When monoclinic Lu2OSI2 in P21/m is calculated with r²SCAN+D4, the enthalpy of formation is -2.42 eV/atom.
When Na3Sc7S12 in C2/m is calculated with r2SCAN meta-GGA, the enthalpy of formation is -2.10 eV/atom.
We ran r²SCAN+rVV10 on hexagonal Li2Ca3N6 in P63/mcm and found that its enthalpy of formation is -0.62 eV/atom.
We ran r²SCAN+rVV10 on SrAg in Pnma and found that its enthalpy of formation is -0.26 eV/atom.
When monoclinic Cr2SnS4 in P2/m is calculated with r²SCAN+rVV10, the enthalpy of formation is -0.84 eV/atom.
When monoclinic Ba5Zr5Ge2S19 in P21 is calculated with r²SCAN+rVV10, the enthalpy of formation is -1.80 eV/atom.
We ran r²SCAN+rVV10 on monoclinic Rb2LiVO4 in Cc and found that its enthalpy of formation is -2.45 eV/atom.
When TiSnO4 in Cmmm is calculated with r2SCAN meta-GGA, the enthalpy of formation is -2.57 eV/atom.
We ran HSE06+D3 on ZrSeS2 in Pm and found that its enthalpy of formation is -1.39 eV/atom.
We ran r²SCAN+rVV10 on β-InGaO3 and found that its enthalpy of formation is -2.02 eV/atom.
When orthorhombic bismuth oxysulfide in Pnnm is calculated with r2SCAN meta-GGA, the enthalpy of formation is -1.04 eV/atom.
When rhombohedral LiSr3TaO6 in R-3c is calculated with HSE06 hybrid DFT, the enthalpy of formation is -2.90 eV/atom.